formula	symmetry	theory	result
Rb2AuInBr6	P1, No. 1	r2SCAN+rVV10	field gradient Vzz (In) 7.22 ×10²¹ V/m²; field gradient's asymmetry (In) 0.69; quadrupole coupling size (In) 135 MHz; highest NQR line (In) 21.6 MHz
KTl	P63/mmc, No. 194	r2SCAN	field gradient Vzz (K) 0.97 ×10²¹ V/m²; field gradient's asymmetry (K) 0.00; quadrupole coupling size (K) 1.41 MHz; highest NQR line (K) 0.707 MHz